Calculated properties

Rh3BaB2 (space group P6/mmm, No. 191), -1% equibiaxial strain in (0001) by HSE06 -> volume 14 Å³ per atom
AgIn5 (space group P4/mmm) by HSE06 -> calculated band gap 0.0 eV
InB3N2As2 (space group Amm2, No. 38) by GFN1-xTB (tight binding) (remark: doubtful: it relaxed to a cell whose proportions differ from the given one's by over 8%) -> volume 14 Å³ per atom
NaIBr2 (space group P63/mmc) by HISS -> calculated band gap 2.9 eV
AlTa4Si (space group I422, No. 97) by PET-MAD-S 1.6 (machine-learned potential) -> elastic constant C44 109.2 GPa, Poisson's ratio (Hill average) 0.256, longitudinal speed of sound in a polycrystal 4.876 km/s, transverse speed of sound in a polycrystal 2.791 km/s, elastic Debye temperature 362.9 K
IrRbCs2Cl6 (space group Fm-3m, No. 225) by r²SCAN (remark: doubtful: two programs disagree under PBEsol) -> hole mass (harmonic mean over directions) 3.606 m_e
SnCd4SiO8 (space group F-43m, No. 216) by PBEsol -> volume 13 Å³ per atom
Cu5Ge (space group R32), +1.6% biaxial strain in the (0001) plane by r²SCAN -> volume 12 Å³ per atom
Mo3Ni (space group Pm-3n) by r2SCAN+rVV10 -> volume 14 Å³ per atom
As2TeSeCl2 (space group P-1) by r2SCAN+D3(BJ) -> volume 26 Å³ per atom
BaPbW2O6 (space group Fm-3m) by PBEsol -> transverse speed of sound in a polycrystal 2.524 km/s, elastic Debye temperature 361.5 K
PF5 (space group P63/mmc), at 0.5 GPa by HSE06+D3 -> change in volume -4.301 %